DFT results

HSE06 run on Ti4NbAl11 (P4mm), Zr substituting for Nb, 1 in 4 (remark: doubtful: it includes the strain energy of another functional's geometry) finished: substitution energy = 0.2 eV
rVV10 run on TaSn4S6Se4 (P3m1), In substituting for Sn (site 2 of 4), 1 in 12 finished: substitution energy = 0.5 eV
SevenNet-0 (machine-learned potential) run on orthorhombic BaCaMnTe3 (#63), arsenic-on-tellurium substitution (As_{Te}) (6-fold site), 1/18 substitution (remark: not the ground state) finished: substitution energy = 0.9 eV
HSE06 run on monoclinic Al4NiPt4Ru3 (#8), gold-on-platinum substitution (Au_{Pt}) (next to 3 Al and 5 Ru), 1/12 substitution (remark: doubtful: it includes the strain energy of another functional's geometry) finished: substitution energy = 0.9 eV
r2SCAN+SOC run on monoclinic Ga2In3N8Sc3 (#6), aluminum-on-indium substitution (Al_{In}) (site 3 of 3), 1/6 substitution (remark: doubtful: it includes the strain energy of another functional's geometry) finished: substitution energy = -2.8 eV
r2SCAN run on cubic Ba4CaNb3O12 (#229), tantalum-on-niobium substitution (Ta_{Nb}), 1/6 substitution finished: substitution energy = -0.5 eV
PBEsol run on monoclinic Ga3In3PSb5 (#8), mercury-on-indium substitution (Hg_{In}) (next to 1 P and 3 Sb), 1/9 substitution finished: substitution energy = 0.6 eV
SOGGA11 run on orthorhombic MoTa2Ti (#71), tin-on-tantalum substitution (Sn_{Ta}), 1/18 substitution (remark: doubtful: it includes the strain energy of another functional's geometry) finished: substitution energy = -0.3 eV